Simulation summary

one Mn atom on free-standing monolayer 1H-MoSe2 with two Se vacancies, one in each face and as close as they can be by RPBE on r2SCAN+rVV10 geometries (remark: the same calculation in r2SCAN+rVV10 missed its lab check; the top is a crossing of two electronic states) -> ΔE_TS for atom permeation, referenced to the gas-phase atom -0.33 eV, relative energy of the pass-through transition state (zero: adatom on pristine sheet) -0.16 eV
Cd atom adsorbed on free-standing defective graphene with a tetravacancy, one C and its first-neighbour shell being absent by RPBE on r2SCAN+rVV10 geometries (remark: the same calculation in r2SCAN+rVV10 missed its lab check; the saddle is unconfirmed) -> ΔE_TS for atom permeation, referenced to the gas-phase atom 2.61 eV, relative energy of the pass-through transition state (zero: adatom on pristine sheet) 2.49 eV
one Pt atom on free-standing pristine monolayer 1H-MoSe2 by RPBE on r2SCAN+rVV10 geometries (remark: the same calculation in r2SCAN+rVV10 missed its lab check; the top is a crossing of two electronic states) -> ΔE_TS for atom permeation, referenced to the gas-phase atom 0.66 eV
one Cr atom on free-standing monolayer 1H-WS2 with O in place of one S of the upper face by r2SCAN+rVV10 (remark: this method missed its lab check; the path crosses beside the opening) -> ΔE_TS for atom permeation, referenced to the gas-phase atom 2.49 eV, transition-state energy for passing through the sheet, relative to bulk Cr 6.24 eV, relative energy of the pass-through transition state (zero: adatom on pristine sheet) 3.53 eV
one Bi atom on suspended single-layer 1H-WS2 with two adjacent S2 double vacancies, each an empty column by r2SCAN+rVV10 (remark: this method missed its lab check) -> ΔE_TS for atom permeation, referenced to the gas-phase atom 1.86 eV, transition-state energy for passing through the sheet, relative to bulk Bi 4.40 eV, relative energy of the pass-through transition state (zero: adatom on pristine sheet) 2.13 eV
Hf adatom on porous free-standing graphene lacking one six-atom ring, the 6 dangling-bond edge atoms each capped by one H by HSE06+rVV10 on r2SCAN+rVV10 geometries (remark: the same calculation in r2SCAN+rVV10 missed its lab check) -> ΔE_TS for atom permeation, referenced to the gas-phase atom -1.21 eV, relative energy of the pass-through transition state (zero: adatom on pristine sheet) 0.41 eV
one Ta atom on a free-standing GaS monolayer missing one S atom from its upper face by RPBE on r2SCAN+rVV10 geometries (remark: the same calculation in r2SCAN+rVV10 missed its lab check; the top is a crossing of two electronic states) -> ΔE_TS for atom permeation, referenced to the gas-phase atom -1.64 eV, relative energy of the pass-through transition state (zero: adatom on pristine sheet) 0.73 eV
individual Br atom on a suspended single-layer h-BN membrane with an isolated boron monovacancy by HSE06-D3(BJ) on r2SCAN+rVV10 geometries (remark: r2SCAN+rVV10 missed the one such barrier measured; partly strain, at r2SCAN+rVV10's lattice constant) -> energy at the permeation saddle point (free-atom limit taken as zero) 0.37 eV, energy relative to ½ Br2 (at the transition state for passing through) 1.52 eV, energy relative to an adatom on the pristine sheet (at the transition state for passing through) 0.80 eV
one Na atom on free-standing monolayer 1T-PtSe2 with one Pt vacancy by HSE06+rVV10 on r2SCAN+rVV10 geometries (remark: the same calculation in r2SCAN+rVV10 missed its lab check) -> ΔE_TS for atom permeation, referenced to the gas-phase atom -1.42 eV, relative energy of the pass-through transition state (zero: adatom on pristine sheet) 0.19 eV
one Bi atom on free-standing monolayer 1T-SnS2 with one S vacancy in the upper face by r2SCAN+rVV10 (remark: this method missed its lab check; may not be converged) -> ΔE_TS for atom permeation, referenced to the gas-phase atom 0.20 eV, transition-state energy for passing through the sheet, relative to bulk Bi 2.74 eV, relative energy of the pass-through transition state (zero: adatom on pristine sheet) 0.93 eV
one Bi atom on free-standing graphene with a divacancy whose 4 rim atoms are replaced by N and O in turn by r2SCAN+rVV10 (remark: this method missed its lab check; may not be converged; the highest hop lies on one face, not in the crossing) -> ΔE_TS for atom permeation, referenced to the gas-phase atom 1.22 eV, transition-state energy for passing through the sheet, relative to bulk Bi 3.77 eV, relative energy of the pass-through transition state (zero: adatom on pristine sheet) 1.40 eV
one Pd atom on free-standing graphene bearing a double vacancy with 4 rim substitutions alternating between N and O by RPBE on r2SCAN+rVV10 geometries (remark: the same calculation in r2SCAN+rVV10 missed its lab check; may not be converged) -> ΔE_TS for atom permeation, referenced to the gas-phase atom -0.17 eV, relative energy of the pass-through transition state (zero: adatom on pristine sheet) 0.49 eV